Simulation summary

Compound  System  Theory  Remark  Result
an antiparallel bilayer of SnS2 with its upper layer shifted 5/12 of the cell's long diagonal from AbC CbA stacking  sites lettered from the bottom, anions in capitals, AbC AcB is at 1/3  r²SCAN+rVV10  not checked against measurements  energy relative to AbC AcB stacking 9.37 meV per unit cell; interlayer spacing between the facing atomic planes 3.142 Å; electrostatic potential step (vacuum above minus below) 3.7 mV
antiparallel bilayer of HfS2 with its upper layer shifted 5/12 of the cell's long diagonal from AbC CbA stacking  at -4% biaxial strain, sites lettered from the bottom, anions in capitals, AbC AcB is at 1/3  r²SCAN+rVV10  not checked against measurements  energy relative to AbC AcB stacking 6.18 meV per unit cell; interlayer spacing between the facing atomic planes 3.112 Å; electrostatic potential step (vacuum above minus below) 44.1 mV
180°-twisted HfSe₂ bilayer with AbC CbA stacking  under +4% biaxial strain, stacking listed bottom to top, anions in uppercase  HSE06-D3(BJ) on r²SCAN+rVV10 geometries  not checked against measurements; sensitive to the layer spacing, which this method didn't relax  energy relative to AbC AcB stacking 117.71 meV per unit cell
antiparallel 2L PtS₂ at the AbC AcB → AbC BaC sliding midpoint  under +2% biaxial strain, stacking listed bottom to top, anions in uppercase  optB86b-vdW  not checked against measurements; sensitive to the choice of valence shells  energy relative to AbC AcB stacking 27.06 meV per unit cell; interlayer spacing between the facing atomic planes 2.890 Å
antiparallel bilayer of PtSe2 on HfS2 with its upper layer shifted 7/12 of the cell's long diagonal from AbC CbA stacking  sites lettered from the bottom, anions in capitals, strained to a common lattice, AbC AcB is at 1/3  r²SCAN+rVV10  not checked against measurements  energy relative to AbC AcB stacking 19.92 meV per unit cell; interlayer spacing between the facing atomic planes 3.210 Å; electrostatic potential step (vacuum above minus below) -72.4 mV
antiparallel bilayer of PtSe2 on HfSe2 midway between AbC AcB and AbC BaC stacking  registry given bottom first, anions in caps, strained to a shared lattice constant a  optB86b-vdW  not checked against measurements; sensitive to the choice of valence shells  energy relative to AbC AcB stacking 24.06 meV per unit cell; interlayer spacing between the facing atomic planes 3.146 Å
antiparallel 2L SnSe₂ at the AbC AcB → AbC BaC sliding midpoint  under -4% biaxial strain, stacking listed bottom to top, anions in uppercase  HSE06-D3(BJ) on r²SCAN+rVV10 geometries  not checked against measurements; sensitive to the layer spacing, which this method didn't relax  energy relative to AbC AcB stacking 24.66 meV per unit cell
an antiparallel bilayer of PtSe2 on ZrS2 in AbC BaC stacking  sites lettered from the bottom, anions in capitals, strained to a common lattice  r²SCAN+rVV10  not checked against measurements  energy relative to AbC AcB stacking 15.74 meV per unit cell; interlayer spacing between the facing atomic planes 3.129 Å; electrostatic potential step (vacuum above minus below) -79.7 mV; interlayer shear mode of rigid layers 13.3 cm-1; interlayer breathing mode of rigid layers 30.2 cm-1; electron transfer from the lower layer to the upper 1.74 ×10¹² cm⁻²
180°-twisted PtSe₂ bilayer with AbC CbA stacking  under -4% biaxial strain, stacking listed bottom to top, anions in uppercase  optB86b-vdW  not checked against measurements; sensitive to the choice of valence shells  energy relative to AbC AcB stacking 92.83 meV per unit cell; interlayer spacing between the facing atomic planes 3.759 Å
AbC BaC structure of the antiparallel (AP) bilayer with SnS₂ above HfS₂  registry given bottom first, anions in caps, strained to a shared lattice constant a  r²SCAN+rVV10  not checked against measurements  energy relative to AbC AcB stacking 9.74 meV per unit cell; interlayer spacing between the facing atomic planes 3.123 Å; electrostatic potential step (vacuum above minus below) -33.7 mV; interlayer shear mode of rigid layers 13.9 cm-1; interlayer breathing mode of rigid layers 31.0 cm-1; electron transfer from the lower layer to the upper 1.19 ×10¹² cm⁻²
antiparallel bilayer of SnSe2 on ZrSe2 in AbC CbA stacking  registry given bottom first, anions in caps, strained to a shared lattice constant a  optB86b-vdW  not checked against measurements; sensitive to the choice of valence shells  energy relative to AbC AcB stacking 82.87 meV per unit cell; interlayer spacing between the facing atomic planes 3.620 Å